First-principles data

According to r²SCAN, Ni<sub>4</sub>PdAlGa<sub>2</sub> in P4/mmm, #123 has a N(E) within ~0.4 eV of E<sub>F</sub> of 0.406 states/eV per atom and an excess enthalpy over a mechanical mixture of P4/mmm Ni<sub>4</sub>PdAl<sub>3</sub> and P4/mmm Ni<sub>4</sub>PdGa<sub>3</sub> of -5.891 meV/atom.
According to r2SCAN+D3(BJ)-ATM, the V<sub>Cd</sub><sup>×</sup> defect (site 3 of 5) in MgCd<sub>5</sub>S<sub>4</sub>Te<sub>2</sub> in Cm, #8 (36-atom supercell) (remark: doubtful: the moment doesn't fit the electron count, so bands are partly filled on this k-mesh) has a M<sub>tot</sub> per cell of 1 Bohr magnetons and a highest spin moment of any atom of 0.126 Bohr magnetons.